Simulation summary

r2SCAN meta-GGA gives Rh5La2B4 in Fmmm a n(B 2p) per atom summed over filled states of 2.3 and a mean energy of the filled boron 2p states measured from the Fermi level of -4.18 eV. r2SCAN shifted to the HSE06 gap with spin–orbit coupling predicts that K2NaAlBi2 in Ibam has a calculated optical absorption onset relative to Eg of 0.25 eV, a photon energy at which the direct absorption coefficient reaches 10 μm⁻¹ of 1.58 eV, a direct-transition absorption coefficient α(589 nm) of 26 per μm and an ideal solar cell efficiency for a 0.5 μm thick absorber with direct absorption only of 16.4 %. r2SCAN meta-GGA gives Zr2Zn in I4/mcm a N_4d(EF) of Zr in states/(eV·Zr atom) of 0.90 and a N_3d(EF) of Zn in states/(eV·Zn atom) of 0.012. r2SCAN+rVV10 predicts that C18H12Fe2O7S in P-1 has a calculated energy band gap of 2.4 eV.